{"compound": "monoclinic V2OF5", "space_group": "C2", "method": "r²SCAN", "distance from fluorine to the closest atom in its first coordination shell [angstrom]": 1.928, "longest F bond length in the first coordination shell [angstrom]": 1.964}
{"compound": "tetragonal Rb2SnH5F", "space_group": "I4mm", "method": "HSE06", "remark": "doubtful: two programs disagree under PBEsol", "distance from fluorine to the closest atom in its first coordination shell [angstrom]": 2.178, "longest F bond length in the first coordination shell [angstrom]": 2.178}
{"compound": "monoclinic CuGeF4", "space_group": "C2/c", "method": "r²SCAN", "distance from fluorine to the closest atom in its first coordination shell [angstrom]": 1.848, "longest F bond length in the first coordination shell [angstrom]": 2.317}
{"compound": "monoclinic La2C2As4ClF", "space_group": "Pm", "method": "r²SCAN", "distance from fluorine to the closest atom in its first coordination shell [angstrom]": 2.503, "longest F bond length in the first coordination shell [angstrom]": 2.785}
{"compound": "monoclinic CCl3F3Si", "space_group": "C2/m", "method": "HSE06+D3", "distance from fluorine to the closest atom in its first coordination shell [angstrom]": 1.348, "longest F bond length in the first coordination shell [angstrom]": 1.352}
{"compound": "monoclinic KrF3", "space_group": "P2_1/c", "method": "r²SCAN+D3(BJ)", "distance from fluorine to the closest atom in its first coordination shell [angstrom]": 1.868, "longest F bond length in the first coordination shell [angstrom]": 1.901}
{"compound": "monoclinic CuAgBiF8", "space_group": "Cm", "method": "r²SCAN", "distance from fluorine to the closest atom in its first coordination shell [angstrom]": 1.849, "longest F bond length in the first coordination shell [angstrom]": 2.288}
{"compound": "C2H8FN4O4P", "space_group": "Cc", "method": "HSE06+D3", "distance from fluorine to the closest atom in its first coordination shell [angstrom]": 1.572, "longest F bond length in the first coordination shell [angstrom]": 1.572}